DFT results

| crystal | case | functional | remark | infrared band strength per cell, summed over the two in-plane axes [km/mol] |
|---|---|---|---|---|
| α-cristobalite SiO2(101) with 4.9 single silanols per nm² | band of the bend of OH bonded to Si (one mode per cell) at the reacting site after the step O-H* + InMe3 → O-InMe2* + CH4, 1.6 nm² cell | PBEsol | not checked against measurements; the product may have lower forms; rough, from few k-points | 28 |
| clean Si(001)-2×1 | band of the rock of CH3 bonded to Si (mixed with the wag of SiH2 bonded to C and Si; 2 modes per cell) at the reacting site after the step SiH3CH3(g) → SiH2CH3* + H* (at the two atoms of one dimer (bare Si and bare Si)), 2.4 nm² cell | PBEsol | not checked against measurements; the product may have lower forms; rough, from few k-points | 200 |